Simulation summary

[r²SCAN+rVV10 with HSE06 band edges] SrPTe₃ [P2₁/c], S_P defect, at the chemical potential limit most favorable to the defect: formation energy with Fermi level at valence band top (charge +1) = 1.16 eV, formation energy with Fermi level at valence band top (charge 0) = 2.50 eV, formation energy with Fermi level at valence band top (charge -1) = 3.41 eV, formation energy with Fermi level at valence band top (charge -2) = 5.00 eV, formation energy with Fermi level at valence band top (charge -3) = 6.78 eV
[r²SCAN+rVV10 with HSE06 band edges] Hg₃MgSe₄ [P4̄3m], F_Se defect, at the chemical potential limit most favorable to the defect: formation energy with Fermi level at valence band top (charge +1) = 0.89 eV, formation energy with Fermi level at valence band top (charge 0) = 1.65 eV, formation energy with Fermi level at valence band top (charge -1) = 2.97 eV